Computed values

Task: estimate the r²SCAN result for GeNbS4 [P-3m1] (element: Cu).
Answer: average Cu binding energy at interstitial sites 0.09 eV atom⁻¹, volume expansion upon Cu insertion 7.1 % and number of Cu atoms inserted per formula unit 1